Computed values

1. Ni3Si (trinickel silicide) (Pm-3m), V_Si–H complex: PBEsol on rescaled r2SCAN geometries (remark: not checked against measurements) log₁₀ c_v for 50% H trapping at 100 °C (c_v in vacancies per host atom) -5.8, log₁₀ c_v for 50% H trapping at 400 °C (c_v in vacancies per host atom) -3.9, log₁₀ c_v for 50% H trapping at 800 °C (c_v in vacancies per host atom) -3.0
2. gaseous Al2(dmae)2(Me)4 in the saturated vapor over solid Al2(dmae)2(Me)4, molecular crystal, space group Pccn, 4 formula units per primitive cell, hypothetical packing copied from the In analogue: r2SCAN-D4//rev-vdW-DF2 (remark: the same calculation in rev-vdW-DF2 missed its lab check on differences between like compounds; melting and decomposition are ignored; this method overstates metal-organics' vapor pressures, on average over tenfold) amount fraction at the temperature at which the equilibrium vapour pressure is 1 Torr 1
3. elementary step cyclo[CH2CH2CH2CH2CH2CH2]* → cyclo[CH2CH2CH2CH2CH2CH]* + H* on the Mo(321) surface: r2SCAN+rVV10//rev-vdW-DF2 (remark: not checked against measurements) energy of reaction with all species adsorbed separately -0.92 eV
4. HfN (Fm-3m), H trapped at a vacancy of N: RPBE on rescaled r2SCAN geometries (remark: not checked against measurements) log₁₀ c_v for 50% H trapping at 100 °C (c_v in vacancies per host atom) -22.8, log₁₀ c_v for 50% H trapping at 400 °C (c_v in vacancies per host atom) -12.8, log₁₀ c_v for 50% H trapping at 800 °C (c_v in vacancies per host atom) -8.3
5. perovskite SrTiO3 with 4 Y for Sr and 4 Al for Ti in 8 formula units, one quasi-random cell, stress-free, space group P1: PBEsol (remark: not checked against measurements) lowest zone-centre optical mode frequency (40-atom cell, LO–TO splitting neglected) 72 1/cm, highest long-wavelength optical phonon frequency (40-atom cell, no longitudinal-transverse splitting) 785 1/cm
6. initially bare anatase TiO2(101), after replacing 7.8 O per nm² by 2 F each, 1.16 nm² cell: r2SCAN+rVV10 (remark: a rebuilt layer, which a real surface needn't reach) n_bb,broken per simulation cell 1
7. P42/nmc-phase ZrO2 with 3.12% Al and 3.12% Ga cation substitution, compensated by vacancies on 1.56% of the O sites, stress-free, one quasi-random Zr30AlGaO63 cell: r2SCAN (remark: not checked against measurements) one third of the trace of the optical dielectric tensor 4.97
8. bare monoclinic ZrO2(-111), surface Zr atom (bonded to 6 O, and to N of the adsorbate; 1.1 Å below the adsorbate-free surface's top heavy atom) beside intact adsorbed aniline, coverage 0.75 per nm²: PBEsol ΔSCF on r2SCAN+rVV10 geometries (remark: its lab check passed, but had no case like this; less sure for a transition metal in a compound) E_B(Zr 3d5/2) − E_B(substrate Zr 3d5/2) 0.07 eV
9. gas-phase reaction AsH2(OiPr) → AsH3 + Me2CO: PBE0-D3(BJ) (remark: not checked against measurements) reaction enthalpy change, ΔH_rxn (298 K) 25.2 kJ mol⁻¹, entropy of reaction at 298 K and 1 bar 160 J/(mol K)
10. inward diffusion of N at the ferromagnetic Co(0001) surface, 2.1 N atoms/nm², from its most stable site up to 2.15 Å deep to that 2.15 to 4.3 Å deep: r2SCAN+rVV10 + harmonic transition-state theory on rescaled rev-vdW-DF2 geometries and vibrations log10 of the rate coefficient in 1/s at 200 °C -4.2, log10 of the rate coefficient in 1/s at 300 °C -1.2, log10 of the rate coefficient in 1/s at 400 °C 0.9
11. loss of neutral NH2 from gas-phase Sc(NH2)⁺ to give Sc⁺: ωB97M-V//ωB97X-D3(BJ) (remark: not checked against measurements; unsure, as CCSD(T) disagrees) D(0 K) 3.99 eV
12. I in place of one Al atom 2.8 Å below the Al-terminated RuAl(100) surface: rev-vdW-DF2 z(I) − z(top atoms of clean surface) -2.80 Å, displacement Δr of I from its nominal lattice site 0.01 Å, shortest d(I–Ru) 2.57 Å, shortest d(I–Al) 3.02 Å, Bader charge on I 0.11 e, maximum host-atom displacement Δr_max 0.22 Å
13. KRh2As2 (I4/mmm), r2SCAN structure: HSE06 average Fermi velocity 7.02 ×10⁵ m/s
14. CH2C(C)C(CH2)CH2* on Ru(10-15): rev-vdW-DF2 net atoms-in-molecules (AIM) charge of the adsorbate -0.93 e, adsorption-induced work function change at a coverage of one adsorbate per 1.35 nm² -0.35 eV, largest harmonic frequency of the adsorbed species 3140 1/cm
15. AlN(10-10), with one NH2 on each top Al and one H on each top N, after replacing 6.5 NH2 per nm² by F, 0.93 nm² cell: HSE06//r2SCAN+rVV10 E_vac(modified) − E_vac(unmodified), each relative to the potential deep in the slab 2.57 eV
16. reaction (Cp)* → cyclo[CCHCHCHCH]* + H* on Si-terminated CoSi2(111) precovered with 16.1 Si per nm², 1.12 nm² cell: RPBE//rev-vdW-DF2 (remark: the barrier may be too high, as the path starts above the reactants' lowest state) E_TS − E_IS, with the adsorbed reactant as initial state 1.38 eV, reverse barrier referenced to the products adsorbed separately 1.15 eV, ΔE_TS relative to the clean surface (gas-phase reference for both) 0.36 eV